{"formula": "NaCo(HCO₂)₃", "sg": "C2", "xc": "r2SCAN+U", "nearest neighbours (H–C) [Å]": 1.11, "nearest neighbours (C–O) [Å]": 1.23, "nearest neighbours (Co–O) [Å]": 2.07, "nearest neighbours (Na–O) [Å]": 2.28}
{"formula": "La₄Ge₂N", "sg": "P2₁/m", "xc": "DFT (r2SCAN)", "nearest neighbours (La–N) [Å]": 2.32, "nearest neighbours (La–Ge) [Å]": 3.06}
{"formula": "Sn₂Cu₄Sc₃", "sg": "P6̄2m", "xc": "DFT (r2SCAN)", "nearest neighbours (Cu–Cu) [Å]": 2.55, "nearest neighbours (Sc–Cu) [Å]": 2.63, "nearest neighbours (Cu–Sn) [Å]": 2.68}
{"formula": "SnPtNiSc", "sg": "F4̄3m", "xc": "DFT (r2SCAN)", "nearest neighbours (Ni–Sn) [Å]": 2.78, "nearest neighbours (Sc–Ni) [Å]": 2.78, "nearest neighbours (Sc–Pt) [Å]": 2.78}
{"formula": "ordered Cs₀.₅Rb₁.₅ThTe₃", "sg": "C2/m", "xc": "r2SCAN+rVV10", "nearest neighbours (Th–Te) [Å]": 2.97, "nearest neighbours (Rb–Te) [Å]": 3.46, "nearest neighbours (Cs–Te) [Å]": 3.63}
{"formula": "PuU₂O₆", "sg": "Immm", "xc": "r2SCAN+U", "nearest neighbours (Pu–O) [Å]": 2.36, "nearest neighbours (U–O) [Å]": 2.36}
{"formula": "K2HI2O6Cl", "sg": "Pca21", "xc": "DFT (r2SCAN)", "nearest neighbours (H–O) [Å]": 1.00, "nearest neighbours (I–O) [Å]": 1.80, "nearest neighbours (K–O) [Å]": 2.74, "nearest neighbours (I–Cl) [Å]": 3.04}
{"formula": "Mg2Pd2Pt3", "sg": "C2/m", "xc": "DFT (r2SCAN)", "nearest neighbours (Pt–Pt) [Å]": 2.70, "nearest neighbours (Mg–Pd) [Å]": 2.72, "nearest neighbours (Mg–Pt) [Å]": 2.73}
{"formula": "HfGeTe₃", "sg": "Pnma", "xc": "r2SCAN+rVV10", "nearest neighbours (Ge–Te) [Å]": 2.75, "nearest neighbours (Hf–Te) [Å]": 2.87}
{"formula": "NpKRbO₄", "sg": "I4mm", "xc": "DFT (r2SCAN)", "nearest neighbours (Np–O) [Å]": 1.90, "nearest neighbours (Rb–O) [Å]": 2.79, "nearest neighbours (K–O) [Å]": 2.88}
{"formula": "RhNiV₂", "sg": "P4/mmm", "xc": "DFT (r2SCAN)", "nearest neighbours (Ni–Rh) [Å]": 2.60, "nearest neighbours (V–V) [Å]": 2.60}
{"formula": "NpPO₄Cl", "sg": "C2/m", "xc": "DFT (r2SCAN)", "nearest neighbours (P–O) [Å]": 1.51, "nearest neighbours (Np–O) [Å]": 2.20, "nearest neighbours (Np–Cl) [Å]": 2.69}
{"formula": "Sn₂AuPt", "sg": "P3̄m1", "xc": "DFT (r2SCAN)", "nearest neighbours (Pt–Sn) [Å]": 2.75, "nearest neighbours (Pt–Au) [Å]": 2.77}
{"formula": "RhCrV₂", "sg": "P4/mmm", "xc": "DFT (r2SCAN)", "nearest neighbours (V–Cr) [Å]": 2.60, "nearest neighbours (V–Rh) [Å]": 2.60}
{"formula": "Sn₂ZnBa₂", "sg": "C2/m", "xc": "DFT (r2SCAN)", "nearest neighbours (Zn–Sn) [Å]": 2.77, "nearest neighbours (Ba–Sn) [Å]": 3.52}
{"formula": "Cs2N2S", "sg": "C2/c", "xc": "r2SCAN+rVV10", "nearest neighbours (N–N) [Å]": 1.10, "nearest neighbours (Cs–N) [Å]": 3.17, "nearest neighbours (Cs–S) [Å]": 3.54}